{"formula": "GaN (gallium nitride)", "sg": "No. 186", "case": "N primary knock-on atom (PKA), B4 (wurtzite) structure, knock-on atom with 4 bonds to Ga, 192-atom box at 0 K, knock-on direction [-1 0.57 0.43 0.55], 33° from aiming at a first neighbour, Ga atom at forward distance 1.6 Å and lateral offset 1.1 Å", "xc": "r2SCAN molecular dynamics", "remark": "not checked against measurements; from the kinematics of one head-on collision with a free atom", "threshold H ion energy for any lasting displacement damage [eV]": 65.5, "threshold He ion energy for any lasting displacement damage [eV]": 23.7, "threshold B ion energy for any lasting displacement damage [eV]": 16.7, "threshold F ion energy for any lasting displacement damage [eV]": 16.8, "threshold Ar ion energy for any lasting displacement damage [eV]": 21.3, "threshold As ion energy for any lasting displacement damage [eV]": 30.9}
{"formula": "Sb2Te3", "case": "Sb primary knock-on atom (PKA), quintuple-layer tetradymite, 6 bonded Te, 140 atoms at 0 K with the r2SCAN+rVV10 lattice, PKA direction roughly 3° from [000-1], 49° from pointing at a bonded neighbour, its line passing 2.3 Å from the Sb atom 4.0 Å ahead", "xc": "r2SCAN molecular dynamics", "remark": "not checked against measurements; from the kinematics of one head-on collision with a free atom", "threshold H ion energy for any lasting displacement damage [eV]": 169, "threshold He ion energy for any lasting displacement damage [eV]": 44.7, "threshold B ion energy for any lasting displacement damage [eV]": 18.4, "threshold F ion energy for any lasting displacement damage [eV]": 11.8, "threshold Ar ion energy for any lasting displacement damage [eV]": 7.41, "threshold As ion energy for any lasting displacement damage [eV]": 5.84}
{"formula": "HfO2 (hafnium oxide)", "case": "Hf primary knock-on atom (PKA), monoclinic baddeleyite, a < b < c, β = 99°, 7-fold coordinated by O, 192-atom cell at 0 K, recoil about 3° off [-100] and 46° from the nearest bond direction, path passing 0.9 Å from the O atom 3.4 Å ahead", "xc": "r2SCAN molecular dynamics", "remark": "this method missed its lab check in oxides; from the kinematics of one head-on collision with a free atom", "threshold H ion energy for any lasting displacement damage [eV]": 2010, "threshold He ion energy for any lasting displacement damage [eV]": 522, "threshold B ion energy for any lasting displacement damage [eV]": 208, "threshold F ion energy for any lasting displacement damage [eV]": 129, "threshold Ar ion energy for any lasting displacement damage [eV]": 74.9, "threshold As ion energy for any lasting displacement damage [eV]": 53.8}
{"formula": "InGaZnO4", "case": "recoiling O atom, layered, Ga/Zn-ordered structure, axes b < a < c, bonded to 3 In and 1 Zn, 182-atom cell at 0 K, kicked about 3° off [-100], 30° from pointing at a bonded neighbour, on a line that passes 1.1 Å from the In atom 1.9 Å ahead", "xc": "r2SCAN molecular dynamics", "remark": "this method missed its lab check in oxides; may be off, as a trajectory didn't conserve energy well; the damage is inferred, as a replacement chain ran right across the periodic cell; may depend on the k-points and the cell's size; from the kinematics of one head-on collision with a free atom", "threshold H ion energy for any lasting displacement damage [eV]": 73.5, "threshold He ion energy for any lasting displacement damage [eV]": 25.6, "threshold B ion energy for any lasting displacement damage [eV]": 17.0, "threshold F ion energy for any lasting displacement damage [eV]": 16.5, "threshold Ar ion energy for any lasting displacement damage [eV]": 20.1, "threshold As ion energy for any lasting displacement damage [eV]": 28.3}
{"formula": "SiC", "sg": "P63mc", "case": "recoiling C atom, 4H polytype, on one of the polytype's inequivalent sites, bonded to 4 Si, 192-atom cell at 0 K, kicked along [0.45 0.55 -1 0.12], 26° from pointing at a bonded neighbour, on a line that passes 0.8 Å from the C atom 3.0 Å ahead", "xc": "r2SCAN molecular dynamics", "remark": "not checked against measurements; from the kinematics of one head-on collision with a free atom", "threshold H ion energy for any lasting displacement damage [eV]": 172, "threshold He ion energy for any lasting displacement damage [eV]": 65.5, "threshold B ion energy for any lasting displacement damage [eV]": 49.2, "threshold F ion energy for any lasting displacement damage [eV]": 51.7, "threshold Ar ion energy for any lasting displacement damage [eV]": 69.1, "threshold As ion energy for any lasting displacement damage [eV]": 103}
{"formula": "WSe2 (tungsten selenide)", "case": "Se primary knock-on atom (PKA), 2H, bonded to 3 W, 150 atoms at 0 K, r2SCAN+rVV10 lattice, kick [-0.11 -0.89 1 -0.55], 104° off bond, 1.2 Å impact parameter with the Se atom 4.9 Å ahead", "xc": "r2SCAN molecular dynamics", "remark": "not checked against measurements; may be off, as a trajectory didn't conserve energy well; from the kinematics of one head-on collision with a free atom", "threshold H ion energy for any lasting displacement damage [eV]": 229, "threshold He ion energy for any lasting displacement damage [eV]": 62.1, "threshold B ion energy for any lasting displacement damage [eV]": 26.9, "threshold F ion energy for any lasting displacement damage [eV]": 18.2, "threshold Ar ion energy for any lasting displacement damage [eV]": 12.8, "threshold As ion energy for any lasting displacement damage [eV]": 11.4}